Simulation summary

When the reaction Ti(N(CH3)2)2Cl2* → Ti(N(CH3)2)Cl2* + N(CH3)2* on Si-terminated C54-TiSi2(111) is calculated with r²SCAN+rVV10//rev-vdW-DF2 (remark: the same calculation in rev-vdW-DF2 missed its lab check), the forward activation barrier from the adsorbed reactant is 0.32 eV and the E_TS relative to the gas-phase reactant is -1.52 eV.

We ran RPBE//rev-vdW-DF2 on the bond scission of adsorbed CH₂CHCO that gives CHCHCO* and H* on ruthenium (0001) and found that its forward activation barrier from the adsorbed reactant is 0.24 eV.

We ran optB88-vdW//rev-vdW-DF2 on the reaction C2H5* → CH3CH* + H* on Ru/Si-terminated CsCl-type RuSi(110) (remark: the same calculation in rev-vdW-DF2 missed its lab check) and found that its forward activation barrier from the adsorbed reactant is 0.93 eV.

When the surface reaction CH* → C* + H* over the Al-terminated (110) plane of Al₃Ta is calculated with r²SCAN+rVV10//rev-vdW-DF2 (remark: the same calculation in rev-vdW-DF2 missed its lab check), the forward activation barrier from the adsorbed reactant is 1.91 eV.

We ran r²SCAN+rVV10//rev-vdW-DF2 on the reaction AlCpCl2* → AlCpCl* + Cl* on Al/Ir-terminated IrAl(110) (remark: the same calculation in rev-vdW-DF2 missed its lab check; the saddle has no imaginary mode on a rigid slab) and found that its forward activation barrier from the adsorbed reactant is 0.31 eV and its E_TS relative to the gas-phase reactant is -3.25 eV.

When the reaction CH2NH2* → CHNH2* + H* on Mo(111) is calculated with RPBE//rev-vdW-DF2, the forward activation barrier from the adsorbed reactant is 0.67 eV.

We ran optB88-vdW//rev-vdW-DF2 on the dissociation of Mo(CH₃C(CH₂)(CH₃)N)* into Mo* and CH₃C(CH₂)(CH₃)N* on Si-terminated Mo₅Si₃(110) (remark: the same calculation in rev-vdW-DF2 missed its lab check) and found that its forward activation barrier from the adsorbed reactant is 0.92 eV.

We ran RPBE//rev-vdW-DF2 on the reaction SiF2N(CH3)2* → SiFN(CH3)2* + F* on Ni-terminated δ-Ni2Si(100) (axes b < a < c) and found that its forward activation barrier from the adsorbed reactant is 1.20 eV.

We ran r²SCAN+rVV10//rev-vdW-DF2 on the reaction AlI* → Al* + I* on the Al/Co-terminated CoAl(110) surface (remark: the same calculation in rev-vdW-DF2 missed its lab check; an earlier saddle may be higher; the slab's lower magnetic state isn't used) and found that its forward activation barrier from the adsorbed reactant is 0.50 eV and its E_TS relative to the gas-phase reactant is -3.11 eV.

We ran r²SCAN+rVV10//rev-vdW-DF2 on transfer of one H atom from adsorbed cyclo[CCHCHCHCH] to the surface, giving cyclo[CCCHCHCH]*, on the silicon-terminated (101̄2) facet of TaSi₂ (remark: the same calculation in rev-vdW-DF2 missed its lab check) and found that its forward activation barrier from the adsorbed reactant is 1.00 eV.

When the reaction cyclo[CH(SiI3)CHCHCHCH]* → cyclo[CH(SiI2)CHCHCHCH]* + I* on Si-terminated hexagonal MoSi2(10-11) is calculated with r²SCAN+rVV10//rev-vdW-DF2 (remark: the same calculation in rev-vdW-DF2 missed its lab check), the forward activation barrier from the adsorbed reactant is 0.63 eV and the E_TS relative to the gas-phase reactant is -1.15 eV.

We ran r²SCAN+rVV10//rev-vdW-DF2 on CHCHCCHC(a) → CHCCHC(a) + CH(a) on the nickel (111) surface (remark: the same calculation in rev-vdW-DF2 missed its lab check; the barrier may be too low, as DFT didn't follow the whole path) and found that its forward activation barrier from the adsorbed reactant is 1.35 eV.

When the reaction chain-C6* → CCCCC* + C* on Ni/Si-terminated NiSi(111) (chain-C6: a chain of bare carbon atoms) is calculated with r²SCAN+rVV10//rev-vdW-DF2 (remark: the same calculation in rev-vdW-DF2 missed its lab check; the surface itself rearranges), the forward activation barrier from the adsorbed reactant is 2.27 eV.

When the reaction AlClI* → AlI* + Cl* on Al/Rh-terminated RhAl(110) is calculated with RPBE//rev-vdW-DF2 (remark: a pose with a barely broken bond is lower; a lower path, on which other bonds change too, may exist), the forward activation barrier from the adsorbed reactant is 0.58 eV.

We ran rev-vdW-DF2 on H atom transfer from adsorbed CF₂CCHC(CF₂)OH to the Al-terminated θ-CuAl₂(001) surface, leaving CF₂CCHC(CF₂)O* (remark: this method missed its lab check) and found that its forward activation barrier from the adsorbed reactant is 0.81 eV and its E_TS relative to the gas-phase reactant is -2.47 eV.

We ran RPBE//rev-vdW-DF2 on the bond scission of adsorbed W(CO)₂ that gives W(CO)* and CO* on Si-terminated WSi₂(112) with the tetragonal crystal structure and found that its forward activation barrier from the adsorbed reactant is 1.55 eV.

When the surface reaction Ta(NH₂)F₂(a) → Ta(NH)F₂(a) + H(a) on the N termination of ε-TaN(101̄1) is calculated with RPBE//rev-vdW-DF2, the forward activation barrier from the adsorbed reactant is 1.22 eV.

We ran rev-vdW-DF2 on the reaction CuCl* → Cu* + Cl* on Cu(111) (remark: this method missed its lab check; it probably has a faster way to split) and found that its forward activation barrier from the adsorbed reactant is 0.17 eV and its E_TS relative to the gas-phase reactant is -2.26 eV.

When the bond scission of adsorbed CH₂CH that gives C₂H₂* and H* on rhodium (111) is calculated with rev-vdW-DF2 (remark: this method missed its lab check), the forward activation barrier from the adsorbed reactant is 0.22 eV.

When the reaction TiNF2* → TiF2* + N* on N/Ti-terminated TiN(100) is calculated with optB88-vdW//rev-vdW-DF2 (remark: the same calculation in rev-vdW-DF2 missed its lab check), the forward activation barrier from the adsorbed reactant is 2.84 eV.

We ran optB88-vdW//rev-vdW-DF2 on SiClCH₃* ⟶ SiCH₃* + Cl* at the Si-terminated (011) facet of PtSi (lattice constants b < a < c) (remark: the same calculation in rev-vdW-DF2 missed its lab check) and found that its forward activation barrier from the adsorbed reactant is 0.39 eV.

When the surface reaction cyclo[CCH(O)CHCHCHCH](a) → CHCHCHCHCCHO(a) on the Ir(211) facet is calculated with RPBE//rev-vdW-DF2, the forward activation barrier from the adsorbed reactant is 0.18 eV.

When the reaction cyclo[C(CH2CH3)CH2CH2CHCH]* → EtCpH* + H* on Si-terminated IrSi(011) (axes b < a < c) (EtCpH: 1-ethylcyclopentadiene) is calculated with optB88-vdW//rev-vdW-DF2 (remark: the same calculation in rev-vdW-DF2 missed its lab check), the forward activation barrier from the adsorbed reactant is 1.22 eV.

When the reaction Co(iPr-amd)2* → Co(CH3CH(CH3)NC(CH2)NCH(CH3)CH3)(iPr-amd)* + H* on Si-terminated CoSi2(111) precovered with 5.4 Cl per nm² (1.49 nm² cell, iPr-amd: N,N'-diisopropylacetamidinate) is calculated with rev-vdW-DF2 (remark: this method missed its lab check on clean surfaces' barriers; includes a transfer of charge that depends on the cell, and is probably overstated), the forward activation barrier from the adsorbed reactant is 1.42 eV.